At the DFT (r2SCAN) level, an O atom (bonded to 1 In, 1 Ga and 2 Zn; 3.03 Å from the defect) at an O vacancy (charge +2; the missing O was bonded to 1 Ga and 3 Zn; nearest metals Zn at 2.2 Å, Zn at 2.4 Å, Ga at 2.4 Å, Zn at 2.6 Å and Ga at 3.1 Å) in amorphous multicomponent oxide with In, Ga and Zn cations in a mole ratio of 1:1:4 (remark: not checked against measurements; a learned potential made the glass; without the cell's charged background, about 0.2 eV higher per unit of positive charge; with the core hole its sign may differ) shows an O 1s XPS binding energy shift (initial-state approximation) referenced to the mean of all O sites in the defect-free film of 0.39 eV and a defect-induced initial-state shift in the O 1s binding energy of the same atom of 0.28 eV.
According to DFT (r2SCAN), O on P's site in zinc-blende InP (F-43m) (neutral, 1 unpaired electron) has an on-site force constant of O along the softest direction of 4.4 eV/Å², a middle eigenvalue of the on-site force-constant matrix of O of 4.4 eV/Å² and a maximum principal value of the onsite force-constant tensor Φ$_{ii}$ of the oxygen atom of 4.8 eV/Å².
At the DFT (r2SCAN) level, one H substituting for O in amorphous In-Ga-Zn oxide (In:Ga:Zn = 1:1:2) (q = 0, H–Zn = 1.64 and 1.84 Å, nearest O at 2.31 Å from H) (remark: a learned potential made the glass) shows a H Bader charge of -0.44 e.
At the DFT (r2SCAN) level, a Si vacancy near the Si$_3$N$_4$/Si(001) interface (at a depth of 3.8 Å in the Si from interface 1) (remark: one site in one model; the defect moves or rebonds away from this site; includes a wider rearrangement of the stack; the carrier is trapped on other atoms nearby; the same calculation in HSE06 missed its lab check) shows a trap energy E$_T$ − E$_V$ for the 0/-1 transition, referenced to the Si valence band of 0.37 eV and a trap energy E$_T$ − E$_V$ for the -1/-2 transition, referenced to the Si valence band of 0.73 eV.
At the rev-vdW-DF2 level, AlH3F adsorbed on Rh(111) shows an adsorbate net charge from Bader charge analysis of 0.72 e, a change in work function due to adsorption of one adsorbate per 1.01 nm² of 0.38 eV and a maximum harmonic vibrational wavenumber of the adsorbate of 1847 cm^-1.
At the rev-vdW-DF2 level, the decomposition of surface-bound SiC to surface-bound carbon and silicon atoms on aluminum/iridium-terminated IrAl(110) (remark: this method missed its lab check) shows an E$_{TS}$ − E$_{IS}$, with the adsorbed reactant as initial state of 0.51 eV.
According to PBEsol on rescaled r2SCAN geometries, a self-supporting film (orientation (110), thickness 0.68 nm) of Ir (Fm$\bar{3}$m) (slab of 5 atomic layers, ordered Cl adlayer (9.5 atoms/nm²) on the top surface, 300 K, transport along [001]) (remark: not checked against measurements; functionals differ widely on its moments; the adsorbed atoms are so close that they probably repel and overlap) has a ballistic Landauer conductance per unit width at μ − E$_F$ = -0.2 eV of 9.81 G₀/nm, a ballistic Landauer conductance per unit width at μ − E$_F$ = -0.1 eV of 10.9 G₀/nm, a ballistic Landauer conductance per unit width at μ − E$_F$ = +0.1 eV of 9.85 G₀/nm and a ballistic Landauer conductance per unit width at μ − E$_F$ = +0.2 eV of 9.70 G₀/nm.
According to B3LYP-D4/C-PCM with no outer waters, [Hf(H$_2$NSO$_3$)(OH)$_3$(H$_2$O)$_2$] dissolved in water (distorted octahedral, singlet, ligand bound by 1 sulfuryl O; ligand, in any protonation state: sulfamate) has a bond distance d(O–H) for the H with the most positive atomic charge of 0.971 Å, a ZPE of 333.1 kJ mol⁻¹ and a coordination number of Hf of 6.
According to a collision-limit estimate on CCSD(T)//PBE0-D3(BJ), the gas-phase reaction ReBr(CO)5 → Re(CO)5 + Br (remark: not checked against measurements) has a common logarithm of an upper bound on the high-pressure-limit rate constant in s⁻¹ at 200 °C of -18.2, a common logarithm of an upper bound on the high-pressure-limit rate constant in s⁻¹ at 300 °C of -12.1 and a common logarithm of an upper bound on the high-pressure-limit rate constant in s⁻¹ at 400 °C of -7.8.
According to r2SCAN + Landauer transport, the junction of (0001)-oriented hcp titanium with (110)-oriented bcc molybdenum (the lowest in energy of 3 small samples, listed from the bottom up, matched at 14:15 surface cells, strained by up to 0.7%, close-packed rows parallel, with about 50% of the atoms exchanged at random between the two interfacial planes) (remark: this method missed its lab check on sharp joins of pure metals; the mixing is imposed, and needn't be stable; may not be converged) has a RA of the spin-up channel alone of 4.64 fΩ m² and a spin-down specific resistance of 4.81 fΩ m².
According to B2GP-PLYP-D3(BJ)//ωB97X-D3(BJ), e + GeCl$_3$(NCO) → NCO + GeCl$_3$+ + 2e (dissociative ionization, gas phase) (remark: not checked against measurements) has a thermochemical threshold at 0 K of 12.50 eV.
At the PBE0-D3(BJ)//ωB97X-D3(BJ) level, gaseous AlCl2(NC4H8) (name: dichloro(pyrrolidino)aluminium) shows a vertical ionization energy of 8.59 eV.
According to r2SCAN+rVV10, the band of the scissor of OH2 bonded to Zn (4 modes per cell) on hydroxylated wurtzite ZnO(10-10), with 3.0 terminal OH, 3.0 bridging OH and 3.0 H2O per nm² (1.3 nm² cell) (remark: such values missed their lab check in r2SCAN+rVV10) has a minimum harmonic wavenumber among the band's modes of 1689 cm^-1 and a harmonic frequency ω of the band's highest-frequency mode of 1693 cm^-1.
According to DFT (PBEsol), an Mo adatom on Mo(100) has a nearest-neighbor Mo distance at the saddle point of the minimum-barrier hop of 2.26 Å, a height above the topmost atom of the clean surface at the saddle point of the lowest-barrier hop of 1.78 Å, a Bader charge at the saddle point of the lowest-barrier hop of -0.06 e and a Hirshfeld spin moment (absolute value) of the diffusing adatom at the top of the lowest hopping barrier of 0.00 Bohr magnetons.
According to hybrid DFT (HSE06), the F$_{O}$-N$_{O}$ complex in monoclinic HfO$_2$ (P2$_1$/c) (charge +1, spin 1/2, on the O site with 3 Hf at a mean 2.08 Å and the O site with 3 Hf at a mean 2.08 Å, about C1 symmetry, nucleus: Hf with 6 O at 2.03 to 2.24 Å and 1 N at 2.18 Å, 2.18 Å from the atom with the most spin) (remark: this charge is never the stable one) has an atomic spin population (Voronoi partitioning) of -0.007 electrons, a site-projected net spin of s character (PAW sphere) of -0.001 electrons, a p contribution to the site's PAW-sphere spin magnetisation of -0.001 electrons and an atomic d spin population ρ$_d$ (PAW sphere) of -0.010 electrons.
According to rev-vdW-DF2, pseudomorphic palladium on iron (100) (remark: the same calculation in r2SCAN+rVV10 missed its lab check on wetting) has an energy cost per film atom of growing monolayer 1 from strain-free bulk metal (negative when wetting is favoured) of -0.65 eV, a formation energy per atom of monolayer 2 relative to the unstrained bulk metal of 0.04 eV, a formation energy per atom of monolayer 3 relative to the unstrained bulk metal of 0.03 eV, a first-monolayer wetting energy per unit area relative to the bulk metal (negative = wetting) of -1.31 J/m², an E$_b$ per atom at 1 ML vs. free atoms (positive = bound) of 4.67 eV and an energy cost per atom of placing the first monolayer in the second layer, with the substrate's top layer above it of 0.73 eV.
At the rev-vdW-DF2//PBE0-D3(BJ) level, the gas-phase reaction dmbd → CH3C(CH2)C(CH2)CH2 + H (dmbd: 2,3-dimethylbutadiene) (remark: not checked against measurements) shows a ΔH$_r$(T = 298 K) of 373.2 kJ mol⁻¹.
According to HSE06 ΔSCF on r2SCAN geometries, an In atom (neighbours O at 2.03, 2.03, 2.09, 2.34 and 2.40 Å; nearest metal Ga at 3.03 Å; 3.08 Å from the defect) at interstitial H (charge +1; as a hydroxyl; nearest metals Zn at 2.4 Å, In at 2.7 Å, In at 2.9 Å, In at 2.9 Å and In at 2.9 Å) in amorphous multicomponent oxide with In, Ga and Zn cations in a mole ratio of 5:1:3 (remark: not checked against measurements; a learned potential made the glass; includes a lasting rearrangement of the glass; without the cell's charged background, about 0.2 eV higher per unit of positive charge) has an In 3d binding energy relative to the average for indium in the defect-free film of 0.25 eV.
According to B2GP-PLYP-D3(BJ)//ωB97X-D3(BJ), the gas-phase dissociative electron attachment e⁻ + BCl3(NMe3) → BCl2(NMe3) + Cl⁻ (remark: not checked against measurements) has a thermochemical threshold at 0 K of 1.39 eV.
At the optB88-vdW//r2SCAN+rVV10 level, the reaction [C7H18NO2Si]* + Ru(tmm)(CO)3 → [C7H18NO2Si]Ru(tmm)(CO)2* + CO (Ru(tmm)(CO)3 = tricarbonyl(trimethylenemethane)ruthenium) at a full inhibitor layer of (3-aminopropyl)triethoxysilane (bound by APTES + H* → SiC7H18NO2* + C2H6O; 1.4 per nm²) on amorphous SiO$_2$ with 4.1×10¹⁴ OH/cm² (cell footprint 1.45 nm²) (remark: not checked against measurements; an unconfirmed saddle; one patch of a glass that a learned potential made; other bonds change too; the slab has a lower form) shows an E$_{TS}$ relative to the separated reactants of 0.71 eV and an activation barrier from the adsorbed state of 1.54 eV.
According to rev-vdW-DF2, the reaction Ru(acac)(CO)* → Ru(CO)* + acac* on Ru(10-11) (acac: acetylacetonate) (remark: this method puts whole depositions too far uphill) has a Δ$_r$E for separately adsorbed species of -0.13 eV.
At the ωB97M-V/SMD//B3LYP-D4 level, the aqueous cleavage of the Sn-O bond of Sn(OH)3-OIn(OH)2(H2O) (a cluster model of an oxide of In, Ga, Zn or Sn, such as IGZO or ITO) by HF2⁻ (1 M etchant, 3 more waters treated explicitly, bond from the metal to the incoming group forms first) (remark: this method missed its lab check; includes the metal's uptake of water; the metal may hold too few waters; forms with a further bridge, which can be much lower, were left out) shows a G$_{rel}$ of the product complex (25 °C, reference: infinitely separated reactants) of -100.7 kJ mol⁻¹.
According to HSE06 on r2SCAN geometries, a Zn atom (neighbours O at 1.87, 1.91, 1.94 and 2.09 Å; nearest metal Zn at 3.07 Å; 3.91 Å from the defect) at interstitial H (charge 0; as H on metal; nearest metals Zn at 1.7 Å, Ga at 2.4 Å, In at 2.7 Å, Zn at 2.8 Å and Ga at 2.9 Å) in amorphous InGaZnO4 (remark: a learned potential made the glass; the structure isn't a minimum in HSE06; this form is never the stable one in HSE06) has a spin-up minus spin-down s-electron count in the atomic PAW sphere of -0.001 electrons, a p spin population ρ$_p$ inside the atom's PAW sphere of 0.003 electrons and a n$_d$↑ − n$_d$↓ in the atom's PAW sphere of 0.005 electrons.
According to r2SCAN on r2SCAN+rVV10 geometries, C dopant on the Hf site at the 180° (010) domain wall in orthorhombic Pca2_1 Hf$_{0.5}$Zr$_{0.5}$O$_2$ (Pbca-like DW, reversed tetragonal mode, in-register polar layers, c-layered cations, q = 0, defect at nonpolar parent position (0, 0, 0), A$_{DW}$ = 53 Å² per defect) (remark: not checked against measurements; the two domains differ here, though by symmetry they shouldn't) has an E$_{bind}$ (defect–wall, positive when attractive) of -0.004 eV and an absolute domain-to-domain energy difference of the defect of 0.382 eV.